Computed values

When a stack of 6 WSe2 monolayers in AbA CaC AbA BcB AbA BcB order (stacking listed bottom to top, anions in uppercase) is calculated with r2SCAN+rVV10 (remark: not checked against measurements), the mean electrostatic potential at layer 5's atoms minus layer 4's (from the bottom) is 46.5 mV, the electron transfer upward from layer 4 to layer 5 is -1.50 ×10¹² cm⁻², the mean electrostatic potential at layer 6's atoms minus layer 5's (from the bottom) is -53.7 mV and the electron transfer upward from layer 5 to layer 6 is 1.51 ×10¹² cm⁻².
We ran r2SCAN+rVV10 on free-standing monolayer 1H-MoS2 with a 21.8°, Mo-Mo-bonded 5-7 tilt boundary and one adsorbed Pb atom (adsorption site, 120-atom periodic sheet) (remark: the cell has a second, opposite boundary) and found that its highest filled level relative to the vacuum (on the atom's side) is -5.23 eV and its lowest empty level relative to the vacuum (on the atom's side) is -5.00 eV.
We ran HISS on a Si dangling-bond site backed by three N and substituted with As, near the interface of Si3N4 on the polar orientations of Al0.25Ga0.75N (amorphous Si3N4 on Al0.25Ga0.75N(000-1) (N face), interface no. 2, 1.0 Å from the interface into the Si3N4) (remark: one site in one model; the same calculation in HSE06 missed its lab check) and found that its transition level above valence band of Al0.25Ga0.75N (0/-1) is 3.87 eV.
We ran B3LYP-D4/C-PCM with no outer waters on [Pd(SO4)(OH)(H2O)2]− in water (square planar, singlet, ligand bound by 1 sulfuryl O; ligand, in any protonation state: sulfate) and found that its O-H bond length of the most positive H is 0.973 Å, its zero-point energy is 212.2 kJ/mol and its coordination number of Pd is 4.
We ran r2SCAN with semicore states on an In atom (bonded to 5 O at 2.12 to 2.25 Å) in amorphous In-Ga-Zn oxide (In:Ga:Zn = 2:1:2) (defect-free, quenched sample 5) (remark: such values missed their lab check, which had only other elements; a learned potential made the glass) and found that its quadrupole coupling C_Q of ¹¹⁵In is -164 MHz.
We ran r2SCAN+rVV10//rev-vdW-DF2 on the reaction ScCl3* + Si* → ScCl2* + SiCl* on Sc/Si-terminated ScSi(010) (axes c < a < b) (remark: this method puts whole depositions too far uphill; a bond is so stretched that an adsorbate may be little more than its pieces) and found that its reaction energy (each species adsorbed separately) is 1.94 eV.
When the reaction O-H* + SiH2Cl2 → O-SiH2Cl* + HCl (first ligand exchange) on hydroxylated wz-ZnO(10-10) surface bearing 3.0 terminal and 3.0 bridging OH plus 3.0 H2O per nm² (lateral cell area of 1.34 nm²) is calculated with transition-state theory on HSE06-D3(BJ)//r2SCAN+rVV10 (remark: r2SCAN+rVV10 missed its lab check on barriers; a higher saddle may lie on the way), the log10 of the rate constant of crossing the barrier in s⁻¹ (from the adsorbed state, 400 °C) is 6.7.
We ran ωB97M-V/C-PCM//B3LYP-D4 on aqueous Ge–Ge bond scission in the Ge model cluster Ge(OH)F2–GeH3 by HF (3 extra explicit H2O, [etchant] = 1 M, associative pathway) (remark: this method missed its lab check) and found that its Gibbs energy of the reactant complex relative to the separated reactants (25 °C) is 26.1 kJ/mol, its Gibbs energy of the first transition state relative to the separated reactants (Ge-F forms and H transfer, 25 °C) is 22.1 kJ/mol, its Gibbs energy of the intermediate relative to the separated reactants (adduct, 25 °C) is 25.3 kJ/mol, its Gibbs energy of the second transition state relative to the separated reactants (Ge-Ge breaks and H transfer, 25 °C) is 201.5 kJ/mol and its Gibbs energy of the product complex relative to the separated reactants (25 °C) is 34.5 kJ/mol.